Simulation summary

Calculations on a neutral hydrogen interstitial defect (H(i)) in ordered Ge0.375Si0.625 (space group P-4m2, tetragonal) (32-atom cell, Ge-rich) with hybrid DFT (HSE06) (remark: doubtful: it includes the strain energy of another functional's geometry) yield a formation enthalpy of 1.91 eV.
With PET-OMat-S (machine-learned potential), we obtain for a neutral cadmium vacancy defect (Vac(Cd)) (site 1 of 7) in ordered Cd0.875Hg0.125Se0.875Te0.125 (space group Cm, monoclinic) (32-atom cell, from the pure elements) a formation enthalpy of 2.67 eV.
Calculations on a neutral gold-on-zirconium antisite defect (Au(Zr)) (14-fold site) in Zr3AuC (space group Cmcm, orthorhombic) (30-atom cell, from the pure elements) with PET-MAD-S 1.6 (machine-learned potential) yield a formation enthalpy of 2.04 eV.
Calculations on a neutral carbon interstitial defect (C(i)) in A15 Mo3Ge (space group Pm-3n, cubic) (32-atom cell, Ge-rich) with SCAN (remark: doubtful: it includes the strain energy of another functional's geometry) yield a formation enthalpy of 4.44 eV.